First-principles data

- Cu (#225), Zn substituting for Cu at the unstable stacking fault for 1/6[11-2] slip on (111): r²SCAN Bader charge of Zn (on the site nearest the fault plane) 0.24 e, distance from Zn to its nearest atom (on the site nearest the fault plane) 2.486 Å, Bader charge of Zn (far from the fault) 0.24 e, distance from Zn to its nearest atom (far from the fault) 2.544 Å, relaxation volume (far from the fault) 1.8 Å³
- TaCl5 on bare C54-phase TiSi2(001), coverage 0.64 per nm², reacted: split into TaCl4 (on Si and Ti) and Cl (on Ti), 1 Ta-Cl bond opened: rev-vdW-DF2 (remark: not checked against measurements; the thin slab distorts; the surface is metastable, as it has a lower form; other products may be lower) reactive adsorption energy from the gas (negative if exothermic) -5.53 eV